Calculated properties

r2SCAN+rVV10 gives BiRu₂O₅ [Pnma] a volume of 11.3 Å³ per atom.
r2SCAN+rVV10 predicts that HgAlSiSb₃ [P3m1] has a volume of 27.7 Å³ per atom.
r²SCAN gives Ba₃ZrO₅ [P4/nmm] a volume of 18.1 Å³ per atom.
HSE06 predicts that Li₆BeV₃O₃H₆F₂₃ [R3] has a volume of 21.5 Å³ per atom.
r2SCAN+U gives NiScSbO5 [Cc] a volume of 11.6 Å³ per atom.
r2SCAN+rVV10 predicts that InSnSiN₃ [P6₃] has a volume of 15.4 Å³ per atom.
r²SCAN gives Fe8NH [P4/mmm] a volume of 10.3 Å³ per atom.
r²SCAN gives Mg₂IrO₄ [Imma] a volume of 11.0 Å³ per atom.
r2SCAN+rVV10 gives Na₁₉Sm₁₃Bi₈O₄₀ [P1] a volume of 14.8 Å³ per atom.
r²SCAN gives CoAl₂Si [I4/mmm] a volume of 13.5 Å³ per atom.
r2SCAN+rVV10 gives CoZn₂In [Pmmn] a volume of 15.2 Å³ per atom.
r²SCAN predicts that Ag2CdGeO4 [Pc] has a volume of 14.9 Å³ per atom.